DFT results

crystal  symmetry  method  remark  highest Γ-point phonon frequency [1/cm]
Zn2Ni3O8  C2/m  r2SCAN+U  without LO-TO splitting  704
CuP4Se4I  #64  r2SCAN+rVV10  without LO-TO splitting  447
barium calcium vanadium oxide (BaCaV2O7)  #62  r2SCAN  without LO-TO splitting  988
Ca3MnO4  C2/m  r2SCAN+U  without LO-TO splitting  495
Sr5Si2N6  #15  r2SCAN  without LO-TO splitting  841
orthorhombic Mo9Se11  -  r2SCAN  has imaginary modes; without LO-TO splitting  305
Ca6Si2NF  #225  r2SCAN  has imaginary modes; without LO-TO splitting  475
silver manganese sulfide (Ag2Mn3S6)  #12  r2SCAN  without LO-TO splitting  333
CuMo2SbO8  C2/c  r2SCAN  without LO-TO splitting  880
lanthanum copper antimonide (La3Cu3Sb4)  #220  r2SCAN  without LO-TO splitting  167
Se2Cl2  #14  r2SCAN+rVV10  without LO-TO splitting  336
AgCrF4  P21/c  r2SCAN+U  without LO-TO splitting  594
Mo2OF8  C2/m  r2SCAN+U+rVV10  has imaginary modes; without LO-TO splitting  743
Y2SnS4  C2/m  r2SCAN+rVV10  without LO-TO splitting  297
La2HfN2Se2  #139  r2SCAN  without LO-TO splitting  547
SmCo2In intermetallic  #51  r2SCAN  has imaginary modes; without LO-TO splitting  252
ZnTe6O13  R-3  r2SCAN  without LO-TO splitting  781
SnBr2  Pnma  r2SCAN+rVV10  without LO-TO splitting  179
CaIrTeO6  P-31c  r2SCAN  without LO-TO splitting  695
barium tin bismuth arsenide (Ba2SnBiAs)  #11  r2SCAN+rVV10  without LO-TO splitting  217
zinc manganese telluride (Zn4MnTe5)  #82  r2SCAN+rVV10  without LO-TO splitting  199
SrV2O4  Pmmn  r2SCAN+U  has imaginary modes; without LO-TO splitting  646
strontium rhodium iridium oxide (SrRhIrO6)  #149  r2SCAN  without LO-TO splitting  666
Mg6Bi2PN  #225  r2SCAN  has imaginary modes; without LO-TO splitting  487